Simulation summary

When Y2MnCrO6 (P21/c) is calculated with r2SCAN+U, the NN Mn–O separation is 1.90 Å, the NN Cr–O separation is 1.96 Å and the NN Y–O separation is 2.25 Å.
When CdZnNi2F8 (Cmmm) is calculated with r2SCAN+U, the mean atomic volume is 12.2 Å^3/atom.
We ran r2SCAN+U on MgFeSi2O6 (C2/c) and found that its NN Si–O separation is 1.59 Å, its NN Mg–O separation is 2.02 Å and its NN Fe–O separation is 2.06 Å.
When HfAs2O7 (C2/c) is calculated with r2SCAN, the formation energy is -2.07 eV per atom.
When C₁₅H₂₁NO₂ (P1̄) is calculated with r2SCAN+rVV10, the N 2p electron count per atom (filled states) is 3.9 and the N 2p-band center vs. VBM (occupied states) is -5.12 eV.
When Ba8NiPd2 (C2/m) is calculated with r2SCAN+rVV10, the magnetization is 0.009 T and the degree of spin polarisation at the Fermi energy is -1 %.
When Sc₃Zr₃RhTe₂ (P6̄2m) is calculated with r2SCAN, the NN Zr–Rh separation is 2.67 Å, the NN Sc–Te separation is 3.03 Å and the NN Zr–Te separation is 3.03 Å.
We ran r2SCAN on WCo₂Rh (Amm2) and found that its magnetic moment is 0.00 Bohr magnetons per atom.